Calculated properties

1. cubic Ag(111)/monoclinic CaAl4O7(11-1) interface: r2SCAN+rVV10 minimum interfacial distance 2.29 Å
2. cubic FeNi3(100)/cubic KNiF3(100) interface: r2SCAN+rVV10 minimum interfacial distance 2.11 Å, interface dipole 0.861 eV
3. orthorhombic BaAu2P4(001)/tetragonal SrTiN2(001) interface: r2SCAN+rVV10 minimum interfacial distance 1.67 Å
4. cubic CoSi2(110)/cubic SrTiO3(100) interface, coincidence cell 2: r2SCAN+rVV10 minimum interfacial distance 1.71 Å, interface dipole 0.850 eV
5. cubic NbIr3(110)/orthorhombic LaScO3(100) interface: r2SCAN+rVV10 minimum interfacial distance 1.94 Å, interface dipole 0.663 eV
6. orthorhombic YSi(001)/hexagonal SrTa4O11(11-20) interface: r2SCAN+rVV10 minimum interfacial distance 1.75 Å
7. orthorhombic CuSe2(010)/cubic Cu2O(110) interface: r2SCAN+rVV10 minimum interfacial distance 2.23 Å
8. cubic Cu3Au(110)/rhombohedral B6P(10-11) interface: r2SCAN+rVV10 minimum interfacial distance 2.08 Å, interface dipole -1.08 eV
9. orthorhombic ZrSi2(001)/tetragonal HfSiO4(110) interface: r2SCAN+rVV10 minimum interfacial distance 1.82 Å, interface dipole 0.300 eV
10. cubic HfC(100)/rhombohedral BaSnF6(10-10) interface: r2SCAN+rVV10 minimum interfacial distance 2.10 Å, interface dipole -0.112 eV
11. tetragonal TaMoN(001)/orthorhombic CaSc2O4(001) interface: r2SCAN+rVV10 minimum interfacial distance 2.10 Å, interface dipole 0.336 eV
12. cubic TiN(100)/tetragonal FeGa3(001) interface: r2SCAN+rVV10 minimum interfacial distance 2.01 Å, interface dipole -1.20 eV
13. P21/m MoTe2(001) on Pmc21 AlGaN2(010) [wurtzite (10-10)]: r2SCAN+rVV10 minimum interfacial distance 3.07 Å, interface dipole -0.284 eV
14. Pm-3m HoMg(111) on R-3c AlF3(0001): r2SCAN+rVV10 minimum interfacial distance 2.04 Å, interface dipole -1.62 eV
15. cubic VRh3(110)/cubic Y2O3(110) interface: r2SCAN+rVV10 minimum interfacial distance 1.81 Å, interface dipole 2.41 eV
16. Pnma IrSi(010) on P4mm BaTiO3(110): r2SCAN+rVV10 minimum interfacial distance 1.67 Å, interface dipole 1.34 eV